Q: What does r²SCAN+rVV10 with HSE06 band edges give for a film of orthorhombic BaNb2O6 (021) on cubic Si (100)?
A: The valence band lineup (BaNb2O6 measured from Si) is -3.43 eV and the conduction band lineup (BaNb2O6 measured from Si) is -0.206 eV.

Task: estimate the HSE06 with spin–orbit coupling result for the junction between Ge1−xSnx (x = 0.0625) and InxGa1−xAs (x = 0.125), pseudomorphic on GaAs(110).
Answer: valence band lineup (Ge0.9375Sn0.0625 measured from In0.125Ga0.875As) 0.638 eV, calculated bandgap of Ge0.9375Sn0.0625 0.483 eV and calculated bandgap of In0.125Ga0.875As 1.11 eV

Task: estimate the r²SCAN+rVV10 result for tetragonal CaCrO4 (100) grown on tetragonal CuGaS2 (101).
Answer: work of separation 0.382 J/m2, minimum atom–atom distance between film and substrate 1.94 Å and interfacial dipole -0.358 eV

Task: estimate the r²SCAN+rVV10 result for tetragonal Nb4N5 (100) grown on orthorhombic Ag3PS4 (100) (remark: this method failed a lab check: work of separation).
Answer: work of separation 1.39 J/m2